Computed values

We ran TASK on interstitial H near the interface of amorphous HfO2 on amorphous Al2O3 (1.1 Å into the amorphous Al2O3 from interface 1, bonded to 1 O at charge +1, bonded to 1 Al + 1 Hf at charge -1) (remark: one site in one model; a metastable level in HSE06; its depth differs with its charge; the same calculation in HSE06 missed its lab check) and found that its thermodynamic charge-state transition energy (+1/0) measured from the valence band top of amorphous HfO2 is 5.04 eV.
When an O atom (bonded to 3 In and 1 Zn; 3.72 Å from the defect) at an O vacancy (charge 0; the missing O was bonded to 2 In and 1 Ga; nearest metals In at 1.5 Å, In at 1.8 Å, Ga at 2.2 Å, In at 3.6 Å and Ga at 3.7 Å) in amorphous InGaZnO_x (In/Ga/Zn molar ratio 3/2/1) is calculated with r²SCAN (remark: not checked against measurements; a learned potential made the glass; the structure isn't a minimum in HSE06; with the core hole its sign may differ), the O 1s BE shift (initial state only) vs. mean O BE of the defect-free film is 0.07 eV and the O 1s binding energy shift in the initial-state approximation, relative to the same atom without the defect is -0.05 eV.
We ran LAK on r²SCAN geometries on an O atom (bonded to 4 Zn; 3.79 Å from the defect) at an O vacancy (charge +2; the missing O was bonded to 4 Zn; nearest metals Zn at 2.3 Å, Zn at 2.4 Å, Zn at 2.6 Å, Zn at 3.3 Å and Zn at 3.4 Å) in amorphous Ga-Zn oxide (Ga:Zn = 1:5) (remark: such values missed their lab check; a learned potential made the glass; the sign means little, as η is near 1) and found that its ¹⁷O quadrupolar coupling constant C_Q is 1.01 MHz.
When the etch step (*Si)Ge(OH)3 + H2O(g) + H2O(g) → *SiH + Ge(OH)4(g) + H2O(g) (H2O breaking the last Ge-Si back bond, with a second H2O as the proton's relay; once the site has reacted with 2 H2O) on (100) surface of Si0.5Ge0.5 in the 2×1 reconstruction with one H at each end of every dimer (at the Ge atom initially coordinated to three O at 1.78, 1.79 and 1.80 Å and one Si at 2.40 Å, breaking the 2.40 Å bond, 1.22 nm² supercell) is calculated with r²SCAN+rVV10 (remark: may include the relief of strain in an etched pit; one random arrangement of the alloy), the zero-point vibrational energy (ZPVE) correction to the reaction energy, with reactants and products at infinite separation is -0.02 eV.
We ran r²SCAN ΔSCF on r²SCAN+rVV10 geometries on a surface In atom (bonded to 3 P, and to O of the adsorbate; 0.2 Å below the adsorbate-free surface's top heavy atom) beside the adsorbed product of the step MeOH → OMe* + H* (MeOH dissociates at a bond to H) on bare InP(110) (coverage 0.68 per nm²) (remark: its lab check passed, but had no case like this; its calibration, in a metal, may not carry over; the product may have lower forms) and found that its In 3d5/2 core-level binding energy (CLBE, from the surface's pre-adsorption vacuum level, aligned to one measured peak) is 448.88 eV.
We ran r²SCAN-D4/SMD//B3LYP-D4 on the aqueous oxidation of the Si-Si bond of Si(OH)3-Si(SiH3)(GeH3)2 (a cluster model of SiGe) by H2O2 (3 further explicit waters, etchant at 1 mol/L, multistep oxidation) (remark: this method missed its lab check) and found that its overall free-energy barrier ΔG‡ (25 °C, largest climb from the reactants or any earlier minimum) is 55.5 kJ/mol and its log₁₀(k_TST/s⁻¹) per bond (25 °C, [etchant] = 1 M) is 3.1.
We ran r²SCAN on HSE06 geometries on Mg at the Si position adjacent to O at the C position in 4H-SiC (4H polytype, charge -1, spin 1/2, on the hexagonal site of C and the quasi-cubic site of Si, about Cs symmetry, nucleus: Si with 4 C at 1.89 to 1.90 Å, 2.7 Å from the atom with the most spin) and found that its spin density integrated over the atom's Voronoi cell is 0.058 electrons.
We ran HSE06 on r²SCAN+rVV10 geometries on calcium and hafnium co-doped Al0.67Sc0.33N, rocksalt phase, at 8.33% and 8.33% of the cation sites, respectively (zero stress, one Al24Sc16Hf4Ca4N48 special quasirandom structure (SQS)) (remark: the same calculation in r2SCAN+rVV10 missed its lab check) and found that its E − Ewz is 65.5 meV per formula unit.
We ran optB88-vdW//rev-vdW-DF2 on Si3H8* ⟶ SiH3SiH2* + SiH3* on Ni/Si-terminated NiSi(111) with an iPr-amd areal density of 1.3 per nm² (1.54 nm² cell, iPr-amd: N,N'-diisopropylacetamidinate) (remark: the same calculation in rev-vdW-DF2 missed its lab check on clean surfaces' barriers; the layer rearranges into a higher form than its reference, and a lower one may exist; the clean surface's cell may differ in width) and found that its transition-state energy relative to that on the clean surface, both referenced to the gas phase is -0.06 eV.
We ran r²SCAN+rVV10 on rev-vdW-DF2 geometries on an ordered monolayer of the carboxylic acid C12H25NO2 (R-COOH → RCOO* + ½ H2, R = 11-aminoundecyl) on Au(111) (clean surface) (coverage 4.58 molecules nm⁻², 1 per surface cell) (remark: this kind of calculation missed its lab check; such changes were mostly too negative; without the herringbone reconstruction) and found that its ΔΦ is -0.73 eV.
When C at the O position adjacent to W at the Hf position in ZrHfO4 (space group Pc) (polar orthorhombic phase, Hf and Zr in alternate (001) planes, charge +1, spin 1/2, on the O site with 2 Hf and 1 Zr at a mean 2.11 Å, about C1 symmetry, nucleus: O with 1 Hf at 2.14 Å, 2 Zr at 2.17 to 2.30 Å, 1 W at 2.18 Å and 1 O at 2.44 Å, 2.59 Å from the atom with the most spin) is calculated with HSE (remark: this charge is never the stable one), the ¹⁷O A_iso is -31.8 MHz, the uniaxial hyperfine constant b of the oxygen-17 nucleus (A∥ = a + 2b) is -11.1 MHz, the ¹⁷O quadrupole coupling constant is -3.52 MHz, the η is 0.27, the spin density integrated over the atom's Voronoi cell is 0.071 electrons and the site-projected net spin of s character (PAW sphere) is 0.004 electrons.
When a Hf atom (in C2H6HfN; bonded to N, and to 4 O of the surface) of the adsorbed product of the step O-H* + (O)2Hf(NMe2)2* → (O)3Hf(NMe2)* + HNMe2 (earlier: Hf(NMe2)4 binds at O-H and loses NMe2 as HNMe2, then the grafted group loses NMe2 as HNMe2 to another O-H) on hydroxylated monoclinic HfO2(001) surface (7.6 bridging OH/nm²) (coverage = 0.95/nm2) is calculated with r²SCAN ΔSCF on r²SCAN+rVV10 geometries (remark: its lab check passed, but had no case like this; the product may have lower forms; less sure for a transition metal in a compound), the Hf 4f7/2 relative binding energy (substrate line set to zero) is -0.95 eV, the initial-state component of the Hf 4f7/2 binding energy shift with respect to the substrate line is -1.19 eV and the relaxation contribution to the Hf 4f7/2 chemical shift with respect to the substrate peak is 0.24 eV.